VCoSi contact on GaN(0001) / DFT (r2SCAN) / interface energy: 2.66 J m-2